DFT results

- tetragonal ScTi2Co3 in P4/mmm: r²SCAN+rVV10 volumetric mass density 6.31 g/cm3, formation energy with respect to competing phases -5 meV atom⁻¹, energy of cohesion 5.23 eV per atom, density of states at the Fermi level 0.38 per eV per atom
- rhombohedral FeCo3Ni3 in R3: DFT (r2SCAN) maximum on-site magnetic moment 3.00 Bohr magnetons, saturation magnetisation μ_0M_s 1.58 T, absolute value of the spin polarization at EF 66 %, ferromagnetic stabilization energy relative to the lowest competing magnetic order 118 meV per magnetic atom